Simulation summary

Mg$_2$Se$_3$O$_8$ (P$\bar{1}$) by r²SCAN shifted to the HSE06 gap -> onset of direct absorption at 1 per μm 5.24 eV, calculated onset above band gap 0.01 eV, onset of direct absorption at 10 per μm 5.63 eV, direct absorption at 589 nm 0.00 per μm, efficiency of an ideal solar cell 0.5 μm thick by direct absorption 0.0 %
Ga$_2$EuI$_6$ (R3) by r²SCAN+rVV10 shifted to the HSE06 gap -> onset of direct absorption at 1 per μm 3.07 eV, calculated onset above band gap 0.07 eV, onset of direct absorption at 10 per μm 4.93 eV, direct absorption at 589 nm 0.00 per μm, efficiency of an ideal solar cell 0.5 μm thick by direct absorption 3.5 %